{"formula": "cubic BaTiO3", "sg": "#221", "case": "(001) in-plane biaxial strain of +1%", "xc": "rigid-ion Morse (force field)", "lowest Γ-point phonon frequency excluding acoustic modes (imaginary reported as negative) [cm^-1]": 188.8}